Computed values

[r2SCAN+rVV10//rev-vdW-DF2] CH₃C(O)₂CHC(CH₃)O* → CH₃C(O)₂CHC(CH₂)O* + H* on Mo(111) (remark: not checked against measurements): energy of reaction with all species adsorbed separately = -0.41 eV
[optB88-vdW//rev-vdW-DF2] BN* dissociation to B* and N* on the Ru(10-15) surface (remark: not checked against measurements): energy of reaction with all species adsorbed separately = 0.20 eV